DFT results

| Crystal | System | Method | Adsorption energy, negative when adsorption is favourable [eV] |
|---|---|---|---|
| clean anatase TiO₂(101) with adsorbed H₂O | associative (non-dissociative) adsorption at 0.86 nm⁻² | HSE06-D3//r2SCAN+rVV10 | -0.92 |